Calculated properties

Q: What does r²SCAN give for AgErSe2 (P212121) (remark: 4f moments left out)?
A: The net spin moment is 0.00 Bohr magnetons per atom.

Task: estimate the PBEsol result for V64Si31C32Sb (P-6m2).
Answer: net spin moment 0.00 Bohr magnetons per atom

Q: What does PBEsol give for NdPt3 (Pm-3m) (remark: 4f moments left out)?
A: The net spin moment is 0.00 Bohr magnetons per atom.

Task: estimate the r²SCAN result for Hf36LiP17Sn18 (P-3m1).
Answer: net spin moment 0.00 Bohr magnetons per atom

Task: estimate the r²SCAN result for RuCuGa2 (Fm-3m).
Answer: net spin moment 0.00 Bohr magnetons per atom

Task: estimate the r²SCAN result for Hg2IO (C2/c).
Answer: net spin moment 0.00 Bohr magnetons per atom

Task: estimate the r2SCAN+rVV10 result for BaGaN (Cmcm).
Answer: net spin moment 0.00 Bohr magnetons per atom

Task: estimate the r2SCAN+rVV10 result for AlCl6I3 (C2/c).
Answer: net spin moment 0.00 Bohr magnetons per atom

Task: estimate the PBEsol result for NiRh3 (I4/mmm) (remark: the magnetic order is undecided).
Answer: net spin moment 0.18 Bohr magnetons per atom

Q: What does r2SCAN+U give for As2Fe2H2O10Pb (C2/m)?
A: The net spin moment is 0.00 Bohr magnetons per atom.

Task: estimate the r²SCAN result for Au6Ba12Pt (R-3).
Answer: net spin moment 0.00 Bohr magnetons per atom

Q: What does r2SCAN+rVV10 give for Ba2Ni3 (P-3m1) (remark: the magnetic order is undecided)?
A: The net spin moment is 0.09 Bohr magnetons per atom.